* CaMnF4 (I4/mcm), -2.4% biaxial strain in the (001) plane: PBE min. optical phonon freq. at Γ (imag. as negative) -72.15 1/cm
* BNbO₄ (Cmmm): rev-vdW-DF2 min. optical phonon freq. at Γ (imag. as negative) -637.0 1/cm